r²SCAN-D4//ωB97X-D3(BJ) predicts that dissociative electron attachment to gas-phase SeF producing Se⁻ and F (remark: not checked against measurements) has a thermochemical threshold energy at 0 K of 1.43 eV. HISS predicts that Sn on Ga's site with added H near the interface of amorphous SiO2 on amorphous InGaZnO4 (model 2) (3.9 Å into the amorphous InGaZnO4 from interface 1) (remark: one site in one model; shallow levels aren't counted) has a stable charge across the gap of amorphous InGaZnO4 of 2 e. DFT-PBEsol predicts that the C interstitial at the (5̄ 3̄ 4)/(3̄ 2 1) asymmetric GB (31°) of θ-CuAl₂ (MLFF-screened site, rank 31 out of 95 counting from the most stable, areal solute concentration 0.91 atoms/nm²) (remark: not checked against measurements) has a segregation energy from its most stable site in bulk CuAl2 (negative if bound) of 0.19 eV. r²SCAN ΔSCF on r²SCAN+rVV10 geometries gives an N atom (in C8H23N4Ti; bonded to 2 C and Ti, and to W of the surface; one of 3 alike) of reacted Ti(NMe2)4 (split into C8H23N4Ti (on W) and H (on W)) on uncovered (110) face of tungsten (surface concentration Γ = 0.88 nm⁻²) (remark: not checked against measurements; other products may be lower) a core-level N 1s binding-energy shift (relative to N bonded to 2 C and Ti in gaseous Ti(NMe2)4, after adding the adsorbate-free surface's work function) of 0.91 eV, an initial-state part of the N 1s shift (relative to N bonded to 2 C and Ti in gaseous Ti(NMe2)4, after adding the adsorbate-free surface's work function) of 3.24 eV and a final-state (screening) part of the N 1s shift (relative to N bonded to 2 C and Ti in gaseous Ti(NMe2)4, after adding the adsorbate-free surface's work function) of -2.33 eV. transition-state theory on rev-vdW-DF2//r²SCAN+rVV10 predicts that MoOF4 adsorbed on a full inhibitor layer of bis(dimethylamino)dimethylsilane (bound by SiMe2(NMe2)2 → SiC6H17N2* + ½ H2; 2.0 per nm²) on clean (110) facet of Mo (1.54 nm² surface unit cell) (remark: not checked against measurements; its electronic state is in doubt; the inhibitors move aside, over an unknown barrier; with estimated vibrations) has a Arrhenius activation energy of molecular desorption (400 °C) of 3.22 eV, a log10 of the rate constant of molecular desorption in s⁻¹ (250 °C) of -13.9, a log10 of the rate constant of molecular desorption in s⁻¹ (400 °C) of -6.9 and a log10 of the rate constant of molecular desorption in s⁻¹ (550 °C) of -2.5. transition-state theory on optB88-vdW//r²SCAN+rVV10 (no better than guessing on published processes) predicts that the initial uptake of MoO2Cl2 after the inhibitor butylphosphonic acid (100 Pa; a full layer wherever it stays) on bare Mo(110) vs. monoclinic ZrO₂(1̄11) hydroxylated to 4.5 nm⁻² bridging OH (precursor partial pressure 10 Pa) (remark: r2SCAN+rVV10 missed its lab check on sticking probabilities; first steps on ideal surfaces, not a film's selectivity; this approach missed its lab check on selectivity; uptake on ZrO2 is rough) has a log10 of the uptake rate on Mo(110) over that on ZrO2 (250 °C) of -20.8. rev-vdW-DF2 predicts that a layer of adsorbed Al(CH₃) on aluminum-terminated Al₃Ta (110) (1.4 nm² surface supercell) has a work function (9.3 per nm²) of 4.43 eV, a mean Bader charge per adsorbate (9.3 per nm²) of 0.03 e, a work function (10.0 per nm²) of 4.12 eV, a mean Bader charge per adsorbate (10.0 per nm²) of 0.00 e, a work function (11.5 per nm²) of 4.12 eV and a mean Bader charge per adsorbate (11.5 per nm²) of -0.03 e. PBEsol on r²SCAN geometries predicts that the model's 32 Zr atoms bonded to seven O in the amorphous ZrO2 in a stack of TiN(001)/a-ZrO₂/TiN(001) MIM structure with 5.2 added oxygen atoms per nm² (remark: atoms' shifts narrowly missed their lab check; one small model of the interface; the shift's zero is unsure by a few tenths of an eV) has a mean initial-state Zr 3d binding-energy shift (relative to the mean line 3 to 5.5 Å from the metal in the amorphous ZrO2) of 0.04 eV, a lowest initial-state Zr 3d binding-energy shift (relative to the mean line 3 to 5.5 Å from the metal in the amorphous ZrO2) of -0.37 eV and a highest initial-state Zr 3d binding-energy shift (relative to the mean line 3 to 5.5 Å from the metal in the amorphous ZrO2) of 0.78 eV. ωB97M-V//ωB97X-D3(BJ) gives gaseous ZrMe4 (name: tetramethylzirconium) a C 2p share of the orbital emptied by vertical ionization of 66 %, a Zr 4d share of the orbital emptied by vertical ionization of 23 %, a H 1s share of the orbital emptied by vertical ionization of 4 % and a root-mean-square radius of the orbital emptied by vertical ionization of 2.1 Å. transition-state theory on HSE06-D3(BJ)//r²SCAN+rVV10 predicts that the reaction MoOF4 → MoOF3* + F* (opening one of the surface's Si-O bonds) on methyl-terminated amorphous SiO₂ with residual OH (2.8 Si-CH₃ and 1.4 OH per nm²), a model of SiOCH (at a gas pressure of 10 Pa, in a 1.45 nm² simulation cell) (remark: r2SCAN+rVV10 missed its lab check on sticking probabilities; a higher saddle may lie on the way; one patch of a glass that a learned potential made; the slab may have a lower form; with estimated vibrations) has a log10 of the rate constant of the reaction from the adsorbed state in s⁻¹ (250 °C) of 2.4. HSE06 on r²SCAN geometries predicts that Si (Fd-3m) with C on 3.12% of the Si sites (1.5×10²¹ cm⁻³) (periodic array of neutral dopants, at the undoped r2SCAN lattice, no spin-orbit coupling) (remark: not checked against measurements) has a band velocity relative to the undoped band's (corrected for the array's band folding, conduction band, at the level that one electron per dopant would reach) of 0.96, a spectral weight kept by the unfolded band (conduction band, at the level that one electron per dopant would reach) of 93 %, a share of the band on C (conduction band, at the level that one electron per dopant would reach) of 2.9 % and a share of the band on the replaced atom before doping (conduction band, at the level that one electron per dopant would reach) of 3.1 %. r²SCAN on r²SCAN+rVV10 geometries predicts that one Ar atom in amorphous Al2O3 (at one cell's bottleneck, in a ring of 6 Al and 6 O atoms, centred 0.88 Å from the nearest atom of the undisturbed glass, closest contact Ar to Al 2.22 Å) (remark: not checked against measurements; a learned potential made the glass; bonds of the glass change; a lower path may be missing) has a barrier to permeation (highest point of the easiest path through the glass, relative to the free gas) of 5.71 eV and a barrier to diffusion (highest point of the easiest path through the glass, relative to the lowest site) of 4.72 eV.